Pd2NiPtGe4 (Pm) by PBEsol -> enthalpy of formation -0.5 eV per atom